* La₃CuSnSe₇ (#173), p-type transport: HSE06 with spin–orbit coupling peak thermoelectric power factor per relaxation time at 300 K 6.6 ×10¹⁰ W/(m K² s), peak thermoelectric power factor per relaxation time at 600 K 14 ×10¹⁰ W/(m K² s), peak thermoelectric power factor per relaxation time at 900 K 18 ×10¹⁰ W/(m K² s)
* ordered W₀.₅Mo₀.₅Se₂ (#35), p-type transport: r²SCAN with spin–orbit coupling (remark: The undoped crystal's own electrons and holes change the coefficient by 10 μV/K or more up to 10¹⁸ per cm³ at 900 K, and the second set's often at heavier doping and lower temperature too. Those values hang on the gap, and on giving electrons and holes the same relaxation time. r2SCAN usually makes a gap too narrow. HSE06 gives these bands a gap of 1.43 eV) peak thermoelectric power factor per relaxation time at 300 K 8.1 ×10¹⁰ W/(m K² s), peak thermoelectric power factor per relaxation time at 600 K 23 ×10¹⁰ W/(m K² s), peak thermoelectric power factor per relaxation time at 900 K 38 ×10¹⁰ W/(m K² s)
* TlAgV2O6 (C2/c), holes: r²SCAN with spin–orbit coupling (remark: The holes are so heavy that they may hop rather than move in bands, which the calculation assumes) peak thermoelectric power factor per relaxation time at 300 K 5.5 ×10¹⁰ W/(m K² s), peak thermoelectric power factor per relaxation time at 600 K 4.8 ×10¹⁰ W/(m K² s), peak thermoelectric power factor per relaxation time at 900 K 4.3 ×10¹⁰ W/(m K² s)
* MgGeN₂ (#122), conduction electrons: HSE06 with spin–orbit coupling peak thermoelectric power factor per relaxation time at 300 K 2.1 ×10¹⁰ W/(m K² s), peak thermoelectric power factor per relaxation time at 600 K 5.7 ×10¹⁰ W/(m K² s), peak thermoelectric power factor per relaxation time at 900 K 10 ×10¹⁰ W/(m K² s)
* BaSi2P2 (P42mc), holes: HSE06 with spin–orbit coupling peak thermoelectric power factor per relaxation time at 300 K 2.2 ×10¹⁰ W/(m K² s), peak thermoelectric power factor per relaxation time at 600 K 5.9 ×10¹⁰ W/(m K² s), peak thermoelectric power factor per relaxation time at 900 K 11 ×10¹⁰ W/(m K² s)
* Au2TeS (Cm), holes: HSE06 with spin–orbit coupling (PF/τ)_max (600 K, abs(S) ≥ 100 μV/K) 26 ×10¹⁰ W/(m K² s)
* Sr₂ZnWO₆ (#87), conduction electrons: r²SCAN with spin–orbit coupling peak thermoelectric power factor per relaxation time at 300 K 17 ×10¹⁰ W/(m K² s), peak thermoelectric power factor per relaxation time at 600 K 27 ×10¹⁰ W/(m K² s), peak thermoelectric power factor per relaxation time at 900 K 27 ×10¹⁰ W/(m K² s)
* Th3P4-type Hf₃N₄, p-type transport: r²SCAN with spin–orbit coupling peak thermoelectric power factor per relaxation time at 300 K 6.5 ×10¹⁰ W/(m K² s), peak thermoelectric power factor per relaxation time at 600 K 23 ×10¹⁰ W/(m K² s), peak thermoelectric power factor per relaxation time at 900 K 46 ×10¹⁰ W/(m K² s)
* Sr3Ga2N4 (C2/c), electrons: HSE06 with spin–orbit coupling peak thermoelectric power factor per relaxation time at 300 K 2.0 ×10¹⁰ W/(m K² s), peak thermoelectric power factor per relaxation time at 600 K 5.6 ×10¹⁰ W/(m K² s), peak thermoelectric power factor per relaxation time at 900 K 13 ×10¹⁰ W/(m K² s)
* YTeO₃(NO₃) (#64), p-type transport: r²SCAN with spin–orbit coupling peak thermoelectric power factor per relaxation time at 300 K 5.3 ×10¹⁰ W/(m K² s), peak thermoelectric power factor per relaxation time at 600 K 7.4 ×10¹⁰ W/(m K² s), peak thermoelectric power factor per relaxation time at 900 K 7.9 ×10¹⁰ W/(m K² s)
* PtSnS (Pca21), electrons: HSE06 with spin–orbit coupling (PF/τ)_max (300 K, abs(S) ≥ 100 μV/K) 9.6 ×10¹⁰ W/(m K² s)
* Ca₃MoO₆ (#14), p-type transport: r²SCAN with spin–orbit coupling (remark: The holes are so heavy that they may hop rather than move in bands, which the calculation assumes) peak thermoelectric power factor per relaxation time at 300 K 16 ×10¹⁰ W/(m K² s), peak thermoelectric power factor per relaxation time at 600 K 18 ×10¹⁰ W/(m K² s), peak thermoelectric power factor per relaxation time at 900 K 18 ×10¹⁰ W/(m K² s)
* ordered BiTe₀.₅S₂.₅ (#63), p-type transport: HSE06 with spin–orbit coupling peak thermoelectric power factor per relaxation time at 300 K 17 ×10¹⁰ W/(m K² s), peak thermoelectric power factor per relaxation time at 600 K 36 ×10¹⁰ W/(m K² s), peak thermoelectric power factor per relaxation time at 900 K 54 ×10¹⁰ W/(m K² s)
* CuAs₃O₈ (#12), p-type transport: r²SCAN with spin–orbit coupling (remark: The undoped crystal's own electrons and holes change the coefficient by 10 μV/K or more up to 10²⁰ per cm³ at 300 K, up to 10²¹ at 600 K and up to 10²¹ at 900 K, and the second set's often at heavier doping and lower temperature too. Those values, of which some even have their sign reversed, hang on the gap, and on giving electrons and holes the same relaxation time. r2SCAN usually makes a gap too narrow. HSE06 gives these bands a gap of 0.96 eV; The holes are so heavy that they may hop rather than move in bands, which the calculation assumes) peak thermoelectric power factor per relaxation time at 300 K 16 ×10¹⁰ W/(m K² s), peak thermoelectric power factor per relaxation time at 600 K 7.4 ×10¹⁰ W/(m K² s)
* Ca₂ScSbO₆ (#14), conduction electrons: r²SCAN with spin–orbit coupling (PF/τ)_max (300 K, abs(S) ≥ 100 μV/K) 9.0 ×10¹⁰ W/(m K² s)
* CaGa₂SnO₆ (#148), conduction electrons: HSE06 with spin–orbit coupling peak thermoelectric power factor per relaxation time at 300 K 2.5 ×10¹⁰ W/(m K² s), peak thermoelectric power factor per relaxation time at 600 K 7.1 ×10¹⁰ W/(m K² s), peak thermoelectric power factor per relaxation time at 900 K 13 ×10¹⁰ W/(m K² s)
* SrCaF4 (R-3m), holes: r²SCAN with spin–orbit coupling peak thermoelectric power factor per relaxation time at 300 K 23 ×10¹⁰ W/(m K² s), peak thermoelectric power factor per relaxation time at 600 K 25 ×10¹⁰ W/(m K² s), peak thermoelectric power factor per relaxation time at 900 K 22 ×10¹⁰ W/(m K² s)
* ordered Ba₀.₅Ca₀.₅As (#187), p-type transport: HSE06 with spin–orbit coupling peak thermoelectric power factor per relaxation time at 300 K 3.7 ×10¹⁰ W/(m K² s), peak thermoelectric power factor per relaxation time at 600 K 13 ×10¹⁰ W/(m K² s), peak thermoelectric power factor per relaxation time at 900 K 28 ×10¹⁰ W/(m K² s)
* Sc2Rh5AlB2 (P4/mbm), holes: r²SCAN with spin–orbit coupling (remark: The undoped crystal's own electrons and holes change the coefficient by 10 μV/K or more up to 10²¹ per cm³ at 300 K, up to 10²¹ at 600 K and up to 10²¹ at 900 K, and the second set's often at heavier doping and lower temperature too. Those values hang on the overlap, and on giving electrons and holes the same relaxation time. r2SCAN can close a real gap. HSE06 gives these bands no gap) peak thermoelectric power factor per relaxation time at 300 K 8.5 ×10¹⁰ W/(m K² s), peak thermoelectric power factor per relaxation time at 600 K 15 ×10¹⁰ W/(m K² s), peak thermoelectric power factor per relaxation time at 900 K 14 ×10¹⁰ W/(m K² s)
* alpha-PbO2-type GeO₂ (#60), conduction electrons: HSE06 with spin–orbit coupling peak thermoelectric power factor per relaxation time at 300 K 2.1 ×10¹⁰ W/(m K² s), peak thermoelectric power factor per relaxation time at 600 K 5.8 ×10¹⁰ W/(m K² s), peak thermoelectric power factor per relaxation time at 900 K 10 ×10¹⁰ W/(m K² s)
* Zr₃SnO₈ (#215), p-type transport: r²SCAN with spin–orbit coupling peak thermoelectric power factor per relaxation time at 300 K 42 ×10¹⁰ W/(m K² s), peak thermoelectric power factor per relaxation time at 600 K 57 ×10¹⁰ W/(m K² s), peak thermoelectric power factor per relaxation time at 900 K 62 ×10¹⁰ W/(m K² s)
* Bi₃SbS₆ (#11), p-type transport: r²SCAN with spin–orbit coupling (remark: The undoped crystal's own electrons and holes change the coefficient by 10 μV/K or more up to 10¹⁹ per cm³ at 900 K, and the second set's often at heavier doping and lower temperature too. Those values, of which some even have their sign reversed, hang on the gap, and on giving electrons and holes the same relaxation time. r2SCAN usually makes a gap too narrow. HSE06 gives these bands a gap of 1.19 eV) peak thermoelectric power factor per relaxation time at 300 K 8.9 ×10¹⁰ W/(m K² s), peak thermoelectric power factor per relaxation time at 600 K 17 ×10¹⁰ W/(m K² s), peak thermoelectric power factor per relaxation time at 900 K 22 ×10¹⁰ W/(m K² s)
* CaSc₂Te₄ (#10), p-type transport: HSE06 with spin–orbit coupling peak thermoelectric power factor per relaxation time at 300 K 3.2 ×10¹⁰ W/(m K² s), peak thermoelectric power factor per relaxation time at 600 K 10 ×10¹⁰ W/(m K² s), peak thermoelectric power factor per relaxation time at 900 K 19 ×10¹⁰ W/(m K² s)
* SrCaMgSbP (#36), conduction electrons: HSE06 with spin–orbit coupling peak thermoelectric power factor per relaxation time at 300 K 4.0 ×10¹⁰ W/(m K² s), peak thermoelectric power factor per relaxation time at 600 K 12 ×10¹⁰ W/(m K² s), peak thermoelectric power factor per relaxation time at 900 K 24 ×10¹⁰ W/(m K² s)